First-principles data

HSEsol predicts that ordered FeSi₄As₁.₅P₂.₅ (#1) (P1 chemical order, 42% hetero-pairs) (remark: doubtful: it includes the strain energy of another functional's geometry) has an energy relative to the P1 order with 58% unlike pairs of -0.091 meV/atom.